Simulation summary

Within r2SCAN on HSE06 geometries, Ga_Si-P_Si in low quartz (silica) (charge +1, spin 1/2, about C1 symmetry, nucleus: P with 4 O at 1.50 to 1.54 Å, part of the defect, 4.32 Å from the atom with the most spin) (remark: HSE06, which gave the structure, may spread the hole too far; the isotropic part lacks core polarization) is found to have an isotropic ³¹P hyperfine coupling constant of -1.96 MHz and an axial hyperfine parameter b of phosphorus-31 (with A∥ = a + 2b) of 0.21 MHz.

Os_Al in alpha-alumina (charge +3, spin 1, about C1 symmetry, nucleus: O with 1 Os at 1.90 Å and 3 Al at 1.91 to 2.10 Å, 1.9 Å from the atom with the most spin) was studied in DD-PBE0 on HSE06 geometries, where its isotropic ¹⁷O hyperfine constant A_iso equals -8.37 MHz, its ¹⁷O dipolar hyperfine coupling T (A∥ = a_iso + 2T) equals 8.36 MHz, its quadrupolar coupling constant χ of oxygen-17 equals -3.94 MHz and its site spin magnetisation (Voronoi-cell integration) equals 0.186 electrons.

Within r2SCAN+rVV10 on rev-vdW-DF2 geometries, an ordered monolayer of the alcohol C4H10O (R-OH → RO* + H*, R = butyl, H* on a surface anion) on bare GaN(10-10) (remark: this kind of calculation missed its lab check) is found to have a packing density with the lowest energy per molecule among 2.43, 3.04 and 4.06 of 3.04 molecules/nm².

[Mn(C4H4O6)(H2O)4]+ in water (octahedral, quintet, ligand bound by 1 alcohol O and 1 carboxyl O, protonated at alcohol O and carboxyl O; ligand, in any protonation state: L-tartrate) was studied in B3LYP-D4/C-PCM with no outer waters, where its harmonic wavenumber of the highest-frequency mode equals 3829 cm-1.

Within transition-state theory on r2SCAN+rVV10, the reaction Si-H* + Al(OiPr)3 → Si-Al(OiPr)2* + iPrOH (ligand exchange on a hydrogen-ended surface) on Si(100)-(2×1), with one H on each dimer atom (1.18 nm² cell) (remark: not checked against measurements; crowded by its periodic images; the products lie above the transition state) is found to have a log_10 k(100 °C) for barrier crossing by the adsorbed reactant (k in s⁻¹) of 2.2, a log_10 k(200 °C) for barrier crossing by the adsorbed reactant (k in s⁻¹) of 4.5, a log_10 k(300 °C) for barrier crossing by the adsorbed reactant (k in s⁻¹) of 6.0 and a log_10 k(400 °C) for barrier crossing by the adsorbed reactant (k in s⁻¹) of 7.0.

antipolar orthorhombic (Pbca) Hf0.5Zr0.5O2 with Tm on 18.8% of the cation sites and compensating vacancies on 4.69% of the O sites (stress-free, one quasi-random Hf13Zr13Tm6O61 cell) was studied in r2SCAN+rVV10 (remark: a more distorted form of the stress-free antipolar phase is lower), where its ECN(O) equals 3.4 and its average bond distance of O to its bonded neighbors equals 2.152 angstrom.

Within HSE06 on r2SCAN geometries, a Zn atom (bonded to 4 O at 1.96 to 2.07 Å) in amorphous In-Ga-Zn-O (In:Ga:Zn = 1:1:2) (defect-free, quenched sample 8) (remark: such values missed their lab check; a learned potential made the glass) is found to have a ⁶⁷Zn quadrupole coupling constant (C_Q) of 11.6 MHz.

Within r²SCAN, an extra Sb atom in amorphous phosphosilicate with eight Si per P (charge +3, Fermi level at mid-gap, mean over cells' lowest sites) (remark: not checked against measurements; the glass is a bond-switching model) is found to have a dissolution energy relative to bulk Sb of 6.15 eV and a solution energy relative to a free antimony atom of 3.61 eV.

An O atom (bonded to 2 Ga and 1 Zn; 3.16 Å from the defect) at an O vacancy holding two H (charge +2; as one H on metal and a hydroxyl; the missing O was bonded to 2 Ga and 2 Zn; nearest metals Ga at 1.9 Å, Zn at 1.9 Å, Ga at 2.4 Å, Zn at 2.5 Å and Zn at 3.3 Å) in amorphous ternary oxide containing gallium and zinc in a mole ratio of 2 to 1 was studied in r²SCAN (remark: such values missed their lab check; a learned potential made the glass), where its ¹⁷O quadrupolar coupling constant C_Q equals 5.16 MHz and its quadrupolar asymmetry equals 0.81.

Within r²SCAN, an O atom (bonded to 2 In and 1 Ga; 3.05 Å from the defect) at interstitial H (charge -1; as H on metal; nearest metals In at 1.9 Å, In at 1.9 Å, Ga at 2.3 Å, In at 3.2 Å and Ga at 3.3 Å) in amorphous ternary oxide containing indium and gallium in a mole ratio of 2 to 1 (remark: such values missed their lab check; a learned potential made the glass; usually not the lowest form at this charge) is found to have a ¹⁷O quadrupolar coupling constant C_Q of 4.10 MHz and a quadrupolar asymmetry of 0.47.

the reaction CH2CH* → CH2* + CH* on Al-terminated NiAl(100) was studied in harmonic transition-state theory on RPBE//rev-vdW-DF2 (remark: only an estimate, as no saddle converged), where its log10 k_f(200 °C) in s⁻¹ equals -1.8, its log10 k_f(300 °C) in s⁻¹ equals 0.8, its log10 k_f(400 °C) in s⁻¹ equals 2.6 and its log10 of the site-normalized backward rate constant in s⁻¹ at unit coverages, 300 °C equals -4.6.

The etch step *Ga + *AsH2 + HCl(g) → *Ga-Cl + AsH3(g) (HCl turning AsH2 into AsH3; once the site has reacted with 2 HCl) on unpassivated GaAs(110) surface (1.35 nm² cell) was studied in RPBE//r2SCAN+rVV10 (remark: not checked against measurements), where its reactant adsorption energy (negative if bound) equals -0.03 eV, its energy of the separated products relative to the separated reactants equals 0.01 eV, its energy of the separated products relative to the separated reactants for the best site found equals -0.79 eV and its reaction energy from separated reactants to adsorbed products equals 0.26 eV.

Within r²SCAN, a suspended 2 nm diameter [110]-oriented nanowire of molybdenum disilicide (MoSi2) [I4/mmm] (106 atoms per repeat, as Mo36Si70) (remark: magnetic here, unlike the bulk, perhaps spuriously; functionals differ widely on its moments; its moments gain little, and may vanish with more k-points) is found to have a maximum magnetic moment per atomic site of 0.23 Bohr magnetons, a minimum local magnetic moment (negative if antiparallel to the largest) of -0.01 Bohr magnetons and a sum of local magnetic moments per 106-atom cell of 1.02 Bohr magnetons.

the reaction HCOOH* → CHOH* + O* on Ru(0001) precovered with 2.5 acac per nm² (1.59 nm² cell, acac: acetylacetonate) was studied in RPBE//rev-vdW-DF2 (remark: any barrier to entering the layer is left out), where its energy of the activated complex relative to the reactant in the gas phase equals 1.00 eV.

Within r2SCAN + T-matrix and Boltzmann transport, Br on O's site in β-Ga2O3 [C2/m] (threefold (two octahedral Ga neighbors) O site, charge +1, no free-carrier scattering, 1e20 defects/cm³, averaged over directions) (remark: this method missed its lab check on dopants that give free carriers; the defect's scattering is probably a little low) is found to have a lattice thermal conductivity κ_L at room temperature including only the force-constant perturbation of the defect of 15.8 W/(m K).

Within PBEsol, Nb_4 cluster on 1L-WSe2 (lowest form found, unreacted with the surface) (remark: the same calculation in r2SCAN+rVV10 missed its lab check; the intact adatom is only metastable) is found to have a −E_form per atom of the adsorbed cluster, relative to isolated adatoms (positive = stable) of 2.48 eV and a single-atom removal energy, referenced to an isolated adatom on the surface of 3.39 eV.

Within LAK on r2SCAN geometries, an O atom (bonded to 1 In, 1 Ga and 1 Zn; 3.78 Å from the defect) at interstitial H (charge -1; as H on metal; nearest metals In at 1.8 Å, Ga at 2.5 Å, Zn at 2.7 Å, In at 3.0 Å and Ga at 3.1 Å) in amorphous In-Ga-Zn-O (In:Ga:Zn = 3:2:1) (remark: such values missed their lab check; a learned potential made the glass; usually not the lowest form at this charge; the sign means little, as η is near 1) is found to have a ¹⁷O quadrupolar coupling constant C_Q of 4.87 MHz.

the aqueous cleavage of the Al-O bond of AlCl2(H2O)-OAl(OH)2(H2O) (a cluster model of Al2O3) by HF2⁻ (3 further explicit waters, etchant at 1 mol/L, a path on which the metal first binds the new group) was studied in ωB97M-V/SMD//B3LYP-D4 (remark: this method missed its lab check; includes the metal's uptake of water; the metal may hold too few waters; forms with a further bridge, which can be much lower, were left out), where its relative Gibbs energy of the post-reaction complex (25 °C, separated reactants as zero) equals -71.0 kJ/mol.

Sc_Hf in ordered Hf0.5Zr0.5O2 [Pc] (polar orthorhombic phase, Hf and Zr in alternate (001) planes, charge +1, spin 1, about C1 symmetry) was studied in r2SCAN on HSE06 geometries (remark: a lower, rearranged state exists), where its combined contribution of all hafnium atoms to the net spin magnetisation equals -0.02 electrons, its combined contribution of all oxygen atoms to the net spin magnetisation equals 2.09 electrons, its combined contribution of all scandium atoms to the net spin magnetisation equals -0.02 electrons and its combined contribution of all zirconium atoms to the net spin magnetisation equals -0.05 electrons.

Within PBEsol on HSE06 geometries, Y_Al-V_N in aluminum nitride (AlN) (charge 0, spin 1/2, about Cs symmetry, nucleus: N with 4 Al at 1.92 to 1.93 Å and 1 Y at 2.85 Å, 2.85 Å from the atom with the most spin) is found to have an a_iso(¹⁴N) of 19.2 MHz, a ¹⁴N anisotropic hyperfine constant b (A∥ = a + 2b) of 2.11 MHz, an e²Qq/h (¹⁴N) of 0.36 MHz and a site spin magnetisation (Voronoi-cell integration) of 0.051 electrons.

F_O-N_O in rhombohedral lanthanum aluminate [R-3c] (in its lowest form at each charge) was studied in DD-r2SCAN (remark: rough, as the host's stress is far from linear; the supercell may bias an open shell's anisotropy; not checked against measurements), where its lowest principal value of the elastic dipole tensor for q = +1, E_F = E_VBM (positive = expansive) equals 1.6 eV, its median eigenvalue of P_ij for q = +1 and E_F = E_v (positive = lattice expansion) equals 5.5 eV and its largest elastic dipole eigenvalue at charge +1, Fermi energy at the valence-band maximum (positive if the lattice expands) equals 6.1 eV.

Within transition-state theory on r2SCAN on r2SCAN+rVV10 geometries, one H2O molecule in Y2Si2O7 (amorphous) (remark: not checked against measurements; a learned potential made the glass; for the intact gas, which may also react with the glass; uncertain by an order of magnitude or more; a real film may be far more permeable; in some cells the gas reacts beyond the saddle, or a lower path may be missing, or what the saddle joins is unconfirmed, or the barrier is only a lower bound for its path, or one of the path's saddles is unconfirmed, so the barrier may be too low, or the top is approximate, as no saddle converged) is found to have a base-10 logarithm of the dilute-gas permeability P in mol/(m s Pa) at 200 °C, median across 5 cells of -32.7, a base-10 logarithm of the dilute-gas permeability P in mol/(m s Pa) at 400 °C, median across 5 cells of -27.7 and a base-10 logarithm of the dilute-gas permeability P in mol/(m s Pa) at 900 °C, median across 5 cells of -22.6.

Within r²SCAN, α-In2Se3-type monolayer Ga2SSe2 (Se-Ga-S-Ga-Se, bottom to top) (relaxed from a polar start, fourfold metal below and sixfold above) (remark: not checked against measurements; another form is lower than the polar one) is found to have a valence-band maximum (VBM) vs. vacuum above the slab of -6.605 eV and a conduction band edge with respect to the vacuum level above the slab of -4.781 eV.

Within HSE06, C_Sb in ordered AlSb0.75As0.25 [P-43m] (an ordered alloy) (remark: not checked against measurements) is found to have a most positive stable charge state of 0.00 e and a minimum stable charge state of -1 e.